Compound & Symmetry & Theory & Result \\
\hline
LaTaSi₃ & P6₃/mmc & r²SCAN & bare conduction-electron plasma energy Ep 3.28 eV; minimum unscreened plasma energy over polarizations 3.03 eV; lowest bulk plasmon energy 16.30 eV; fraction of incident sunlight absorbed by an opaque specimen 50 %; T_vis of a 10 nm film 21 %; width of the energy range where the principal components of Re ε differ in sign 0.00 eV \\
Ca2Zn3 & Cmcm & r²SCAN & bare conduction-electron plasma energy Ep 4.91 eV; minimum unscreened plasma energy over polarizations 3.96 eV; lowest bulk plasmon energy 10.83 eV; −ε1/ε2 at 633 nm 1.8; fraction of incident sunlight absorbed by an opaque specimen 24 %; T_vis of a 10 nm film 45 % \\
BaSrMg10 & Pmmm & r²SCAN & bare conduction-electron plasma energy Ep 4.41 eV; minimum unscreened plasma energy over polarizations 4.03 eV; lowest bulk plasmon energy 9.59 eV; −ε1/ε2 at 633 nm 1.1; fraction of incident sunlight absorbed by an opaque specimen 27 %; T_vis of a 10 nm film 28 % \\
Sr4Pd5PtP6 & Immm & r²SCAN & bare conduction-electron plasma energy Ep 3.03 eV; minimum unscreened plasma energy over polarizations 1.92 eV; lowest bulk plasmon energy 14.56 eV; fraction of incident sunlight absorbed by an opaque specimen 55 %; T_vis of a 10 nm film 42 %; width of the energy range where the principal components of Re ε differ in sign 0.00 eV \\
Y2In3Sn & Pmm2 & r²SCAN & bare conduction-electron plasma energy Ep 3.99 eV; minimum unscreened plasma energy over polarizations 3.24 eV; lowest bulk plasmon energy 13.05 eV; −ε1/ε2 at 633 nm 0.36; fraction of incident sunlight absorbed by an opaque specimen 35 %; T_vis of a 10 nm film 19 % \\
La₄Sb₂AsN₂ & C2/m & r²SCAN+rVV10 & bare conduction-electron plasma energy Ep 1.81 eV; minimum unscreened plasma energy over polarizations 0.70 eV; lowest bulk plasmon energy 12.19 eV; fraction of incident sunlight absorbed by an opaque specimen 71 %; T_vis of a 10 nm film 60 %; width of the energy range where the principal components of Re ε differ in sign 0.51 eV \\
Sr₂Ag₄Zn₃In & P4̄m2 & r²SCAN & bare conduction-electron plasma energy Ep 5.25 eV; minimum unscreened plasma energy over polarizations 4.39 eV; lowest bulk plasmon energy 8.71 eV; −ε1/ε2 at 633 nm 1.9; fraction of incident sunlight absorbed by an opaque specimen 21 %; T_vis of a 10 nm film 38 % \\
FeNi₃ & I4/mmm & r²SCAN & bare conduction-electron plasma energy Ep 6.38 eV; lowest bulk plasmon energy 11.56 eV; −ε1/ε2 at 633 nm 0.21; fraction of incident sunlight absorbed by an opaque specimen 32 %; T_vis of a 10 nm film 14 %; width of the energy range where the principal components of Re ε differ in sign 0.00 eV \\
Sc₂SbSe & P6̄m2 & r²SCAN & bare conduction-electron plasma energy Ep 3.31 eV; minimum unscreened plasma energy over polarizations 3.14 eV; lowest bulk plasmon energy 17.12 eV; fraction of incident sunlight absorbed by an opaque specimen 62 %; T_vis of a 10 nm film 45 %; width of the energy range where the principal components of Re ε differ in sign 0.00 eV \\
ScTi₅N₄ & C2/m & r²SCAN & bare conduction-electron plasma energy Ep 3.05 eV; minimum unscreened plasma energy over polarizations 2.22 eV; lowest bulk plasmon energy 14.27 eV; −ε1/ε2 at 633 nm 0.08; fraction of incident sunlight absorbed by an opaque specimen 46 %; T_vis of a 10 nm film 29 % \\
La₄CuAu₃ & Pmm2 & r²SCAN & bare conduction-electron plasma energy Ep 3.70 eV; minimum unscreened plasma energy over polarizations 3.38 eV; lowest bulk plasmon energy 10.28 eV; −ε1/ε2 at 633 nm 0.77; fraction of incident sunlight absorbed by an opaque specimen 38 %; T_vis of a 10 nm film 42 % \\
BaAu₂Sn₂ & I4/mmm & r²SCAN & bare conduction-electron plasma energy Ep 5.77 eV; minimum unscreened plasma energy over polarizations 4.01 eV; lowest bulk plasmon energy 11.41 eV; −ε1/ε2 at 633 nm 0.72; fraction of incident sunlight absorbed by an opaque specimen 36 %; T_vis of a 10 nm film 41 % \\
CaZrP₂ & R3̄m & r²SCAN & bare conduction-electron plasma energy Ep 2.06 eV; minimum unscreened plasma energy over polarizations 1.78 eV; lowest bulk plasmon energy 16.93 eV; fraction of incident sunlight absorbed by an opaque specimen 59 %; T_vis of a 10 nm film 41 %; width of the energy range where the principal components of Re ε differ in sign 0.00 eV \\
LaScAl₂ & P4/mmm & r²SCAN & bare conduction-electron plasma energy Ep 3.80 eV; minimum unscreened plasma energy over polarizations 3.38 eV; lowest bulk plasmon energy 12.90 eV; −ε1/ε2 at 633 nm 0.17; fraction of incident sunlight absorbed by an opaque specimen 40 %; T_vis of a 10 nm film 20 % \\
Sr2ZnGa3 & Fmmm & r²SCAN & bare conduction-electron plasma energy Ep 3.82 eV; minimum unscreened plasma energy over polarizations 2.42 eV; lowest bulk plasmon energy 2.51 eV; transparency window width above the plasmon energy 0.00 eV; −ε1/ε2 at 633 nm 0.94; fraction of incident sunlight absorbed by an opaque specimen 46 % \\
Mg₄NiZn₃ & P4/mmm & r²SCAN & bare conduction-electron plasma energy Ep 6.84 eV; minimum unscreened plasma energy over polarizations 5.98 eV; lowest bulk plasmon energy 12.23 eV; −ε1/ε2 at 633 nm 1.4; fraction of incident sunlight absorbed by an opaque specimen 18 %; T_vis of a 10 nm film 20 % \\
Rb(NH3)2Se & C2/c & r²SCAN+rVV10 & bare conduction-electron plasma energy Ep 2.56 eV; minimum unscreened plasma energy over polarizations 0.02 eV; lowest bulk plasmon energy 2.11 eV; interband absorption edge 2.52 eV; transparency window width above the plasmon energy 0.41 eV; fraction of incident sunlight absorbed by an opaque specimen 73 % \\
Co2AlSi & P4/mmm & r²SCAN & bare conduction-electron plasma energy Ep 5.54 eV; minimum unscreened plasma energy over polarizations 5.44 eV; lowest bulk plasmon energy 21.85 eV; fraction of incident sunlight absorbed by an opaque specimen 50 %; T_vis of a 10 nm film 35 %; width of the energy range where the principal components of Re ε differ in sign 0.00 eV \\
La4SBr5 & C2/m & r²SCAN+rVV10 & bare conduction-electron plasma energy Ep 1.72 eV; minimum unscreened plasma energy over polarizations 0.42 eV; lowest bulk plasmon energy 10.09 eV; −ε1/ε2 at 633 nm 0.19; fraction of incident sunlight absorbed by an opaque specimen 60 %; T_vis of a 10 nm film 64 % \\
BaSrPd2Tl4 & Amm2 & r²SCAN & bare conduction-electron plasma energy Ep 4.01 eV; minimum unscreened plasma energy over polarizations 3.78 eV; lowest bulk plasmon energy 10.26 eV; −ε1/ε2 at 633 nm 0.09; fraction of incident sunlight absorbed by an opaque specimen 39 %; T_vis of a 10 nm film 27 % \\
BaPd₅Sn₃ & Cmcm & r²SCAN & bare conduction-electron plasma energy Ep 3.21 eV; minimum unscreened plasma energy over polarizations 2.85 eV; lowest bulk plasmon energy 11.24 eV; −ε1/ε2 at 633 nm 0.41; fraction of incident sunlight absorbed by an opaque specimen 38 %; T_vis of a 10 nm film 33 % \\
EuOs₂P₂ & I4/mmm & r²SCAN & bare conduction-electron plasma energy Ep 3.66 eV; minimum unscreened plasma energy over polarizations 3.53 eV; lowest bulk plasmon energy 19.51 eV; fraction of incident sunlight absorbed by an opaque specimen 53 %; T_vis of a 10 nm film 38 %; width of the energy range where the principal components of Re ε differ in sign 0.00 eV \\
ScInGa2 & P4/mmm & r²SCAN & bare conduction-electron plasma energy Ep 6.47 eV; minimum unscreened plasma energy over polarizations 6.23 eV; lowest bulk plasmon energy 13.63 eV; −ε1/ε2 at 633 nm 0.42; fraction of incident sunlight absorbed by an opaque specimen 31 %; T_vis of a 10 nm film 14 % \\
Ca₃Mg₄In₄ & Immm & r²SCAN & bare conduction-electron plasma energy Ep 3.84 eV; minimum unscreened plasma energy over polarizations 3.33 eV; lowest bulk plasmon energy 11.43 eV; −ε1/ε2 at 633 nm 0.21; fraction of incident sunlight absorbed by an opaque specimen 37 %; T_vis of a 10 nm film 19 % \\
Ba₂Au₅Zn₅ & Amm2 & r²SCAN & bare conduction-electron plasma energy Ep 3.68 eV; minimum unscreened plasma energy over polarizations 3.07 eV; −ε1/ε2 at 633 nm 0.55; fraction of incident sunlight absorbed by an opaque specimen 34 %; T_vis of a 10 nm film 29 %; width of the energy range where the principal components of Re ε differ in sign 0.00 eV \\
YFeNi₄ & P6̄m2 & r²SCAN & bare conduction-electron plasma energy Ep 3.81 eV; minimum unscreened plasma energy over polarizations 3.64 eV; lowest bulk plasmon energy 12.87 eV; −ε1/ε2 at 633 nm 0.27; fraction of incident sunlight absorbed by an opaque specimen 35 %; T_vis of a 10 nm film 20 % \\
HfZr2N3 & Immm & r²SCAN & bare conduction-electron plasma energy Ep 8.14 eV; minimum unscreened plasma energy over polarizations 7.21 eV; lowest bulk plasmon energy 3.35 eV; transparency window width above the plasmon energy 0.24 eV; −ε1/ε2 at 633 nm 7.4; fraction of incident sunlight absorbed by an opaque specimen 11 % \\
Sc2MgZr & R3m & r²SCAN & bare conduction-electron plasma energy Ep 2.52 eV; minimum unscreened plasma energy over polarizations 1.25 eV; lowest bulk plasmon energy 13.34 eV; −ε1/ε2 at 633 nm 0.65; fraction of incident sunlight absorbed by an opaque specimen 36 %; T_vis of a 10 nm film 34 % \\
PtAg3Au4 & I4/mmm & r²SCAN & bare conduction-electron plasma energy Ep 6.99 eV; −ε1/ε2 at 633 nm 0.89; fraction of incident sunlight absorbed by an opaque specimen 28 %; T_vis of a 10 nm film 38 %; width of the energy range where the principal components of Re ε differ in sign 0.00 eV; average interband ε₂ between 800 and 2500 nm 18 \\
MnNiIrAl & F4̄3m & r²SCAN & bare conduction-electron plasma energy Ep 5.10 eV; lowest bulk plasmon energy 19.39 eV; −ε1/ε2 at 633 nm 0.09; fraction of incident sunlight absorbed by an opaque specimen 45 %; T_vis of a 10 nm film 28 %; average interband ε₂ between 800 and 2500 nm 22 \\
SrMgZnSn₂ & P4/nmm & r²SCAN & bare conduction-electron plasma energy Ep 4.34 eV; minimum unscreened plasma energy over polarizations 1.19 eV; lowest bulk plasmon energy 11.95 eV; fraction of incident sunlight absorbed by an opaque specimen 46 %; T_vis of a 10 nm film 18 %; width of the energy range where the principal components of Re ε differ in sign 0.71 eV \\
Y3Au4Ge4 & Immm & r²SCAN & bare conduction-electron plasma energy Ep 2.85 eV; minimum unscreened plasma energy over polarizations 1.90 eV; lowest bulk plasmon energy 13.33 eV; fraction of incident sunlight absorbed by an opaque specimen 47 %; T_vis of a 10 nm film 21 %; width of the energy range where the principal components of Re ε differ in sign 0.00 eV \\